DFT results

Within PBEsol+DMFT, NiCu5Al4 (P3m1) is found to have a highest long-lived on-site d-electron moment in the paramagnetic (PM) phase of 0.238 μ_B, a largest instantaneous d-shell magnetic moment of 0.983 μ_B and a quasiparticle mass renormalisation of 1.327.
Fe₆Pt₅Ni (Immm, orthorhombic) (+1% (100) biaxial strain) was studied in PBEsol+DMFT, where its highest long-lived on-site d-electron moment in the paramagnetic (PM) phase equals 2.520 μ_B and its largest instantaneous d-shell magnetic moment equals 2.775 μ_B.
Within PBEsol+DMFT, LaFeIrSi2 (F222) (I-4m2 order) is found to have a highest long-lived on-site d-electron moment in the paramagnetic (PM) phase of 0.270 μ_B, a largest instantaneous d-shell magnetic moment of 1.727 μ_B and a quasiparticle mass renormalisation of 1.231.
Fe₅Co₃ (I4/mmm, tetragonal) was studied in PBEsol+DMFT, where its highest long-lived on-site d-electron moment in the paramagnetic (PM) phase equals 2.266 μ_B and its largest instantaneous d-shell magnetic moment equals 2.593 μ_B.
Within PBEsol+DMFT, Cu3SF8 (C222) is found to have a highest long-lived on-site d-electron moment in the paramagnetic (PM) phase of 0.000 μ_B, a largest instantaneous d-shell magnetic moment of 0.106 μ_B and a quasiparticle mass renormalisation of 1.000.
Zn₂Co (C2/m, monoclinic) was studied in PBEsol+DMFT, where its highest long-lived on-site d-electron moment in the paramagnetic (PM) phase equals 0.208 μ_B, its largest instantaneous d-shell magnetic moment equals 1.331 μ_B and its quasiparticle mass renormalisation equals 1.468.
CoPt3 (Pm-3m) (+0.5% uniaxial strain along [001]) was studied in PBEsol+DMFT, where its highest long-lived on-site d-electron moment in the paramagnetic (PM) phase equals 1.680 μ_B, its largest instantaneous d-shell magnetic moment equals 1.946 μ_B and its quasiparticle mass renormalisation equals 3.387.
Within PBEsol+DMFT, Zr₂MnZn (P4/mmm, tetragonal) is found to have a highest long-lived on-site d-electron moment in the paramagnetic (PM) phase of 0.733 μ_B, a largest instantaneous d-shell magnetic moment of 2.081 μ_B and a quasiparticle mass renormalisation of 1.385.